Computed values

Within r²SCAN, Zr substituting for Ba in Ba2LaTaO6 (R-3) (1 in 8) is found to have a lattice constant a of 6.146 Å, a unit-cell parameter c of 14.56 Å, a mean dopant–neighbour distance over the 3 closest atoms of 2.189 Å and a change in cell volume per atom of -1.950 %.
The point defect As_S (next to 4 Bi) in SrBi2S4 (No. 63) (12.5% As-doped) was studied in B3PW91, where its computed maximum bandgap in the neighbourhood of the Fermi energy equals 0.936 eV, its computed electronic gap between occupied and empty levels equals 0.936 eV, its cell spin magnetic moment equals 1 Bohr magnetons and its largest local magnetic moment (spin contribution) equals 0.386 Bohr magnetons.
Ta2W3Mo3 (Pmm2) was studied in vdW-DF3-opt1, where its density of states within about 0.4 eV of the Fermi energy equals 0.480 states/eV per atom.
Within MACE-MPA-0 (machine-learned potential), YNbN2O (No. 26) is found to have an E_f of -1.86 eV/atom.
Within LDA, As substituting for Te (site 1 of 5) in MgCd5SeTe5 (Pm) (1 in 10) (remark: doubtful: it includes the strain energy of another functional's geometry) is found to have a substitutional energy of 1.35 eV.
The neutral point defect Zn_Fe in ScFeZn4 (No. 216) (24-site supercell) was studied in r²SCAN, where its density of states within about 0.4 eV of the Fermi energy equals 0.444 states/eV per atom, its spin polarization P close to the Fermi level equals -9.84 %, its cell spin magnetic moment equals 3.188 Bohr magnetons and its largest local magnetic moment (spin contribution) equals 2.460 Bohr magnetons.
Within PBEsol+DMFT, a sheet of VOBr2 (Immm) (2 layers) is found to have a maximum dynamically screened moment of a d shell in the paramagnetic state of 1.079 Bohr magnetons and a maximum short-time (τ = 0) d-shell moment of 1.692 Bohr magnetons.
NaLi5Te2F2 (I4/mmm) was studied in HSE06, where its bulk modulus B equals 41 GPa.
Within r2SCAN+rVV10, the point defect Bi_Hf (5-fold site) in Hf3S4Te2 (No. 12) (substitution level 1/9) (remark: doubtful: it includes the strain energy of another functional's geometry) is found to have a substitutional energy of 4.20 eV.
Within HISS, Ti2MoFe(110) (No. 123) (8.5 Å slab) (remark: doubtful: it includes the strain energy of another functional's geometry) is found to have a specific surface energy of 2.89 J/m2.
Co6CuAg (No. 25) was studied in HSE12, where its net spin moment equals 1.58 μ_B/atom.
Within r²SCAN, LiFeSi2O6 (No. 15) (remark: not the ground state) is found to have a net spin moment of 0.50 μ_B/atom.
Within r²SCAN, the neutral point defect Li_i in Li2MgTiO4 (No. 119) (relative to the pure elements, supercell of 40 atoms) is found to have an E_form of 0.41 eV.
Ca2LaFeO6 (R-3) was studied in PBEsol+U (remark: not the ground state), where its largest local magnetic moment (spin contribution) equals 2.860 Bohr magnetons.
Within TM, the (111) face of platinum digermanide (PtGe2) (No. 225) (10.4 Å slab) is found to have a density of states within about 0.2 eV of the Fermi energy of 0.400 states/eV per atom.
A neutral Hf vacancy (site 3 of 3) in Hf3Zr2VN6 (P4mm) (48-atom cell) was studied in PBEsol (remark: not the ground state; doubtful), where its cell spin magnetic moment equals 3.615 Bohr magnetons.
The neutral point defect Vac_Sc in BaSc2HfO6 (No. 26) (relative to the pure elements, supercell of 40 atoms) was studied in PBEsol, where its E_form equals 12.35 eV.
Within HSE06, AgBiOSe(101) (No. 129) (3.7 Å slab) is found to have an ionization potential of 4.84 eV.
CdZn4S5 (No. 44) was studied in SOGGA (remark: doubtful: it includes the strain energy of another functional's geometry), where its E_f equals -0.72 eV/atom.
Ti4SnC2Se(11-20) (No. 187) (8.0 Å slab) was studied in HSE06 (remark: doubtful: it includes the strain energy of another functional's geometry), where its specific surface energy equals 2.06 J/m2.
Within HISS+SOC, HfNiGe2(100) (No. 129) (3.8 Å slab) is found to have a computed Eg of 0.00 eV.
A neutral V-on-Cr antisite (next to 2 Cr and 6 V) in V3Cr5 (Im-3m) (32-atom cell) was studied in vdW-DF2, where its density of states within about 0.4 eV of the Fermi energy equals 0.813 states/eV per atom.
Within HSE06, the (010) surface of Ca2ZrO4 (Pbam) (19.6 Å film) is found to have a mean nearest-neighbor separation of 2.149 Å, a film thickness (nucleus to nucleus) of 18.36 Å and a minimum nearest-neighbour distance of 2.035 Å.
Within SCAN+rVV10, Ta4Cr7Mo (No. 35) (two solute atoms near each other) (remark: doubtful: it includes the strain energy of another functional's geometry) is found to have a defect pairing energy (negative when pairing is favourable) of -0.030 eV.